Formula  Symmetry  System  Method  Remark  Result
BaPdP  P-6m2  (11-20) facet, d_slab = 8.3 Å  r2SCAN+SOC  doubtful: it includes the strain energy of another functional's geometry  specific surface energy 0.87 J m-2
eta-carbide-type Ti₄Cu₂O  -  -  HSE06  -  heat of formation -0.91 eV per atom
Ba₄Mg₄Al₃Ga  I4mm  -  PET-OMAD-S (machine-learned potential)  -  G_Hill 11.99 GPa; Young's modulus E in the Hill approximation 30.81 GPa; highest phonon frequency at q = 0 for the cell used in the calculation 232.4 1/cm; energy of mixing ΔE_mix (reference states: BaMgGa and BaMgAl, both in space group P4/nmm) 1.54 meV/atom; VRH Poisson's ratio 0.285; longitudinal sound speed in the polycrystalline material 3.334 km s⁻¹
CdHgOSe  Pca2₁  (1 0 0) facet, d_slab = 10.0 Å  r2SCAN+rVV10  -  conduction band minimum below the vacuum level 5.02 eV
In₃Se₂  Fdd2  neutral selenium self-interstitial (Seᵢ), supercell size: 30 atoms  HISS  -  electronic density of states near the Fermi level (within about 0.4 eV) 0.198 states/eV per atom
In₆GaP₅As₂  Cm  neutral arsenic on the phosphorus site (AsP) (site 4 of 5), supercell size: 42 atoms  rMS-RPBEl  -  calculated largest eigenvalue gap in the neighborhood of the Fermi level 0.211 eV; calculated E_LUMO − E_HOMO 0.211 eV
NiTa2O6  P42/mnm  Sn substituting for Ni, 1 in 4  r²SCAN  doubtful: the moment doesn't fit the electron count, so bands are partly filled on this k-mesh  total magnetization of the cell 4.37 μB; largest local spin magnetic moment μ_spin 1.544 μB
PdAu₃  P6₃/mmc  substitutional lithium impurity at the palladium site (LiPd), 1/6 substitution  r²SCAN  doubtful  substitution energy -1.20 eV
BaZrP₂  R-3m  neutral lithium interstitial (Liᵢ), pure-element reservoirs, 28-atom supercell  rev-vdW-DF2  doubtful: it includes the strain energy of another functional's geometry  energy of formation -0.22 eV
Ba3Au3In6SiGe2  Fmm2  -  SOGGA  doubtful: it includes the strain energy of another functional's geometry  heat of formation -0.52 eV per atom
Ti₃Ir₂In₃  P-62m  substitutional scandium impurity at the titanium site (ScTi), 1/9 substitution  r²SCAN  -  a 7.356 Å; cell length c 3.050 Å; average distance from the dopant site to its 12 nearest neighbors 2.948 Å; relative change in volume per atom 1.252 %
Ti4RuFe3  P4/mmm  (110) surface, 6.3 Å film  r²SCAN  doubtful  electronic density of states near the Fermi level (within about 0.2 eV) 0.846 states/eV per atom; spin polarization ratio near the Fermi energy -22.76 %; largest local spin magnetic moment μ_spin 2.474 μB
Co₂AlGe  Fm-3m  substitutional silicon impurity at the aluminum site (SiAl), 1/8 substitution  PBEsol  -  substitution energy 0.25 eV
RaPo  Fm-3m  -  HSEsol  -  calculated largest eigenvalue gap in the neighborhood of the Fermi level 2.041 eV; calculated E_LUMO − E_HOMO 2.041 eV
CrPO5  P4/n  sheet, 2 layers  r2SCAN+rVV10  doubtful  calculated energy gap 1.73 eV
Pd₅Ag₄Zn  P4/mmm  -  PET-OMAD-S (machine-learned potential)  -  volume per atom 15.2 Å³ per atom
L12 Ni3Ge  Pm-3m  (111) surface, 4.1 Å film  r²SCAN  -  calculated energy gap 0.00 eV
SrCaPd₄Sn₂  P-6m2  substitutional gallium impurity at the tin site (GaSn), 1/8 substitution  vdW-DF2  doubtful: it includes the strain energy of another functional's geometry  substitution energy -0.15 eV
InGaB₂As₄  P1  (0 1 0) facet, d_slab = 5.5 Å  HSE06  -  conduction band minimum below the vacuum level 4.99 eV
Sc₃Cu₂Zn  P4/mmm  substitutional palladium impurity at the copper site (PdCu), x_Pd = 25%  r²SCAN  -  electronic density of states near the Fermi level (within about 0.4 eV) 0.695 states/eV per atom
Zr2Sn2S5Se3  P3m1  As substituting for S (site 4 of 5), 1 in 20  optB86b-vdW  doubtful: the moment doesn't fit the electron count, so bands are partly filled on this k-mesh  total magnetization of the cell 0.610 μB; largest local spin magnetic moment μ_spin 0.130 μB
AgZnInTe₃  Cm  (0 1 0) facet, d_slab = 6.7 Å  r²SCAN  -  specific surface energy 0.30 J m-2
Sc₄Ir₇Ge₆  Im-3m  substitutional tungsten impurity at the scandium site (WSc), 1/8 substitution  HSE06  -  substitution energy 4.45 eV
RuAgF₆  P-31c  substitutional cobalt impurity at the ruthenium site (CoRu), 1/6 substitution  PBEsol  -  substitution energy 1.18 eV
La₂TiRh₄Si₃  C222  substitutional lead impurity at the silicon site (PbSi) (4-fold site), 1/9 substitution  r2SCAN+SOC  -  electronic density of states near the Fermi level (within about 0.4 eV) 0.644 states/eV per atom
NbPdCu₄  F-43m  neutral copper vacancy (VCu), pure-element reservoirs, 24-atom supercell  rev-vdW-DF2  doubtful: it includes the strain energy of another functional's geometry  energy of formation 0.56 eV
Nb₅TaGe₄  P4/m  -  r²SCAN  -  volume per atom 16.7 Å³ per atom
Ti₂In₂N  R-3m  (10-11) facet, d_slab = 10.8 Å  PET-OMAD-S (machine-learned potential)  -  specific surface energy 1.71 J m-2
BeZnTe2  I-42d  (110) surface, 4.1 Å film  HSE06  -  nearest-neighbor distance averaged over all atoms 2.413 Å; film thickness t from the outermost nuclear positions 2.768 Å; closest atom–atom distance 2.348 Å
ScTiCu4GaAl  P4/mmm  Ni substituting for Cu, 1 in 16  HSE06  -  electronic density of states near the Fermi level (within about 0.4 eV) 0.240 states/eV per atom
Co₂AlGe₂  P-3m1  -  v2-sregTM  -  electronic density of states near the Fermi level (within about 0.2 eV) 0.384 states/eV per atom
Ag₂Cu₃F₈  C2/m  (1 1 0) facet, d_slab = 10.2 Å  HSE06  -  ionisation energy 7.95 eV